DFT results

We ran HSE06+D3 on indium selenide bromide (InSeBr) (P2₁/c, no. 14) and found that its computed least direct gap is 2.69 eV, its computed band gap with spin-orbit coupling is 2.64 eV, its density is 5.56 g/cm³ and its energy above competing phases is -23 meV/atom. As measured, InSeBr (CdCl2 type, R-3m) has a density of 5.11 g/cm³ (experimental density, not X-ray).